DFT results

Task: estimate the r2SCAN+U result for the neutral titanium vacancy in LiTiVO4 (lithium titanium vanadium oxide) in P4_322.
Answer: vacancy-induced change in total magnetic moment 0.00 Bohr magnetons

Q: What does r2SCAN+rVV10 give for a (210) slab of Fe-V-Al compound Fe2VAl in Fm-3m (spin polarisation off)?
A: The surface energy γ is 4.0 J m-2.

Task: estimate the r2SCAN+rVV10 result for MoTeS in R3m.
Answer: formation enthalpy -0.6 eV per atom

Task: estimate the r²SCAN result for YRu2B2 in Fddd.
Answer: calculated density 7.28 g/cm3, signed distance to the hull of all other phases (positive above) -47 meV per atom, E_coh 6.44 eV per atom and density of states at the Fermi energy 0.26 per eV per atom

Q: What does r²SCAN give for RuNbO4 (ruthenium niobium oxide) in C2/m (spin polarisation off)?
A: The calculated density is 6.43 g/cm3, the E_coh is 6.04 eV per atom and the density of states at the Fermi energy is 0.513 per eV per atom.

Task: estimate the r²SCAN result for ScMnGe (scandium manganese germanide) in Pnma.
Answer: atomic volume 17 Å^3/atom

Task: estimate the the study of adsorption in the RPA (on RPBE's orbitals and structures) result for a (11-20) slab of V-Ru-Be compound V2Ru3Be in P-3m1 (sites: 2).
Answer: RPA energy of atop CO relative to its most stable non-atop site -0.22 eV

Task: estimate the r²SCAN result for W3Fe2Si3 (tungsten iron silicide) in P6_3/mcm.
Answer: average energy of a set of vacancies 1.65 eV

Q: What does GGA-PBEsol give for UNbC2 (uranium niobium carbide) in R-3m?
A: The bulk modulus K is 253 GPa.

Q: What does r²SCAN give for ReAs4 in P-1?
A: The bulk modulus K is 123 GPa.

Task: estimate the RPBE result for a (01-12) slab of Li2Ag2Ge (lithium silver germanide) in R-3m.
Answer: DFT-RPBE adsorption energy E_ads of H -0.03 eV, RPBE adsorption energy of CH3 0.90 eV and RPBE-calculated ΔE_ads(H) − ΔE_ads(CH3) -0.94 eV

Task: estimate the HSEsol result for Ag8Ga7AlTe8S8 in P1.
Answer: net magnetization 0.0 μ_B/atom

Task: estimate the r²SCAN result for a (110)-oriented L21 Cu2HfAl surface.
Answer: surface energy γ 1.9 J m-2

Task: estimate the r2SCAN+rVV10 result for A15 niobium metal (spin polarisation off).
Answer: calculated density 8.41 g/cm3, E_coh 6.67 eV per atom and density of states at the Fermi energy 1.265 per eV per atom
In the lab, Nb (Im-3m) shows a density of 8.57 g/cm³ (at STP) and a cohesive energy of 7.57 eV per atom (0 K).

Task: estimate the r²SCAN result for Cs(NO3)2 in C2/c.
Answer: atomic volume 17 Å^3/atom

Q: What does HSE give for ZnTaO3 (zinc tantalum oxide) in P-1?
A: The computed E_gap is 1.2 eV.

Q: What does r2SCAN+rVV10 give for the Pd-Ga-Sn compound PdGaSn in F-43m?
A: The atomic volume is 20 Å^3/atom.

Task: estimate the r²SCAN result for U2CoAl4Ge2 in I4/mmm.
Answer: calculated density 7.74 g/cm3, signed distance to the hull of all other phases (positive above) -34 meV per atom, E_coh 4.65 eV per atom and density of states at the Fermi energy 0.54 per eV per atom

Task: estimate the r²SCAN result for Zr5BN4 in I4/m.
Answer: elongation of the crystal's equilibrium form 1.02, flatness of the Wulff construction 1, area-weighted mean surface energy from the Wulff construction 1.619 J m-2, formation energy at a particle size of 5 nm -1.534 eV per atom and Wulff shape sphericity Ψ 0.82

Task: estimate the r²SCAN result for Sr2SnS4 (strontium tin sulfide) in Ama2.
Answer: depth of the in-gap state of the self-trapped hole 1.06 eV and EST (hole) 0.29 eV

Task: estimate the r2SCAN+rVV10 result for a (01-12) slab of Sc2TiN3 (scandium titanium nitride) in P-3m1.
Answer: surface energy γ 1.6 J m-2

Task: estimate the r2SCAN+rVV10 result for the Ta-Ga compound TaGa in P4/mmm.
Answer: calculated density 12.90 g/cm3, signed distance to the hull of all other phases (positive above) 171 meV per atom, E_coh 5.86 eV per atom and density of states at the Fermi energy 0.40 per eV per atom

Q: What does HSE give for Sr2La2O5 (strontium lanthanum oxide) in Cmce?
A: The formation enthalpy is -3.1 eV per atom.

Task: estimate the r²SCAN result for V2CN in R-3m.
Answer: atomic volume 9 Å^3/atom